Simulation summary

[PBEsol] ordered Si0.5Sn0.5 in P-3m1: average volume per atom = 26.8 A^3/atom
[r2SCAN] AuAgSn2 in P21/m (remark: doubtful: it relaxed to a cell whose proportions differ from the given one's by over 8%): average volume per atom = 22.2 A^3/atom
[r2SCAN] ordered Mg0.5Cd0.5Se in I-42d: average volume per atom = 27.5 A^3/atom
[SevenNet-0 (machine-learned potential)] VFe3Mn2Ge2N2 in Fmm2: average volume per atom = 11.1 A^3/atom
[rVV10] InGaSe3 in P21/m: average volume per atom = 28.3 A^3/atom
[r2SCAN] Ti3W2Zn in P4/mmm: average volume per atom = 15.8 A^3/atom
[r2SCAN] Ag4Hg2SiGeSe4Te4 in C2: average volume per atom = 29.1 A^3/atom
[PBEsol] YLuS2Te in C2 (remark: doubtful: it relaxed to a cell whose proportions differ from the given one's by over 8%): average volume per atom = 28.2 A^3/atom
[r²SCAN+rVV10] Zr6MnSn2 in P-62m: average volume per atom = 21.3 A^3/atom
[PBEsol] VNi2Al in P4/mmm: average volume per atom = 11.6 A^3/atom
[EAM (force field)] CoAgAl2 in Cmme (remark: doubtful: it relaxed to a cell whose proportions differ from the given one's by over 8%): average volume per atom = 15.4 A^3/atom
[N12] ZnGe2O5 in C2/c: average volume per atom = 11.2 A^3/atom
[HSE06] Cs2CaClI3 in Immm: average volume per atom = 47.2 A^3/atom
[MACE-MPA-0 (machine-learned potential)] Cd6TeSe5 in P1: average volume per atom = 27.5 A^3/atom
[PBEsol] Cs2SnPbSe6 in P1: average volume per atom = 35.0 A^3/atom
[r2SCAN] ZrTi3Pd4In2Sb2 in C2: average volume per atom = 20.1 A^3/atom